Calculations on SrO2 in C2/c with DFT-r2SCAN yield a shortest distance from O to its first shell of neighbours of 1.504 Å and a longest distance from O to its first shell of neighbours of 1.504 Å.
With DFT-r2SCAN, we obtain for B-Ta2O5 a shortest distance from O to its first shell of neighbours of 1.837 Å and a longest distance from O to its first shell of neighbours of 2.154 Å.
Calculations on tetragonal WO3 in P4/ncc (+3% uniaxial strain along [110]) with DFT-r2SCAN (remark: doubtful) yield a shortest distance from O to its first shell of neighbours of 1.744 Å.
With DFT-r2SCAN, we obtain for the sodium lithium strontium oxide Na3LiSr2O4 in Cm, no. 8 a shortest distance from O to its first shell of neighbours of 1.968 Å and a longest distance from O to its first shell of neighbours of 2.643 Å.
With DFT-r2SCAN, we obtain for NaZnAsO4 in I-4, no. 82 (uniaxially strained by +2% along [100], zero transverse strain) (remark: doubtful: two programs disagree under PBEsol) a shortest distance from O to its first shell of neighbours of 1.693 Å and a longest distance from O to its first shell of neighbours of 1.695 Å.
With DFT-HSE06, we obtain for M-fergusonite LuNbO4 a shortest distance from O to its first shell of neighbours of 1.842 Å and a longest distance from O to its first shell of neighbours of 1.912 Å.
With r2SCAN+D3(BJ), we obtain for β-V2O5 in P21/m, no. 11 (remark: doubtful) a shortest distance from O to its first shell of neighbours of 1.559 Å.
Calculations on CaPtAs2O8 in C2/m, no. 12 ((001)-plane biaxial strain: +2%, cell clamped out of plane) with DFT-r2SCAN (remark: doubtful: two programs disagree under PBEsol) yield a shortest distance from O to its first shell of neighbours of 1.646 Å.
Calculations on β-Co2As2O7 in C2/m with DFT-HSE06 (remark: doubtful: two programs disagree under PBEsol) yield a shortest distance from O to its first shell of neighbours of 1.672 Å and a longest distance from O to its first shell of neighbours of 1.705 Å.
With DFT-PBEsol, we obtain for Gd2Si2O7 in C2/m, no. 12 a shortest distance from O to its first shell of neighbours of 1.631 Å and a longest distance from O to its first shell of neighbours of 1.645 Å.
With DFT-HSE06, we obtain for the scandium niobium oxide ScNbO4 in Cmc21, no. 36 ((001) biaxial strain, ε = +0.8%) (remark: doubtful: two programs disagree under PBEsol) a shortest distance from O to its first shell of neighbours of 1.783 Å.
Calculations on K2Cd2OSe2 in C2/m with DFT-HSE06 yield a shortest distance from O to its first shell of neighbours of 2.110 Å and a longest distance from O to its first shell of neighbours of 2.110 Å.
Calculations on the potassium tantalum niobium oxide K2TaNbO6 in Imm2, no. 44 ((010) biaxial strain, ε = -1%) with DFT-r2SCAN (remark: doubtful: two programs disagree under PBEsol) yield a shortest distance from O to its first shell of neighbours of 1.985 Å and a longest distance from O to its first shell of neighbours of 2.002 Å.
With DFT-r2SCAN, we obtain for Cd3ZnO4 in Pm a shortest distance from O to its first shell of neighbours of 1.957 Å and a longest distance from O to its first shell of neighbours of 2.230 Å.
Calculations on monoclinic HfO2 in P21/c with DFT-r2SCAN yield a shortest distance from O to its first shell of neighbours of 2.041 Å and a longest distance from O to its first shell of neighbours of 2.247 Å.
With DFT-r2SCAN, we obtain for the strontium scandium niobium oxide Sr2ScNbO6 in C2/m, no. 12 a shortest distance from O to its first shell of neighbours of 1.988 Å and a longest distance from O to its first shell of neighbours of 2.096 Å.
With DFT-HSE06, we obtain for Na4H2O2BrCl in Pm, no. 6 a shortest distance from O to its first shell of neighbours of 0.961 Å and a longest distance from O to its first shell of neighbours of 0.961 Å.
Calculations on Ba2BiTaO6 in C2/m with DFT-r2SCAN yield a shortest distance from O to its first shell of neighbours of 1.996 Å and a longest distance from O to its first shell of neighbours of 1.996 Å.
Calculations on KNa2PO3S in Cm, no. 8 with DFT-r2SCAN yield a shortest distance from O to its first shell of neighbours of 1.535 Å and a longest distance from O to its first shell of neighbours of 1.536 Å.
With DFT-r2SCAN, we obtain for WInO4 in P21/c a shortest distance from O to its first shell of neighbours of 1.921 Å and a longest distance from O to its first shell of neighbours of 2.160 Å.
Calculations on the barium iridium nickel oxide Ba2IrNiO6 in Fm-3m, no. 225 ((001) biaxial strain, ε = +1%) with DFT-HSE06 (remark: doubtful: two programs disagree under PBEsol) yield a shortest distance from O to its first shell of neighbours of 1.919 Å, a longest distance from O to its first shell of neighbours of 2.125 Å and a strain normal to the (001) plane of -0.912 %.
With DFT-HSE06, we obtain for wolframite-type NiMoO4 (remark: not the ground state) a shortest distance from O to its first shell of neighbours of 1.770 Å and a longest distance from O to its first shell of neighbours of 2.154 Å.
Calculations on Ag2CO3 in P21/m, no. 11 with DFT-r2SCAN yield a shortest distance from O to its first shell of neighbours of 1.283 Å and a longest distance from O to its first shell of neighbours of 1.296 Å.
Calculations on MgLa2GeO6 in R-3 (+1% uniaxial strain along [11-20]) with DFT-r2SCAN (remark: doubtful: the cells may differ in a second way, such as a distortion that only some of them made, so their differences needn't come from the stated change) yield a shortest distance from O to its first shell of neighbours of 1.897 Å.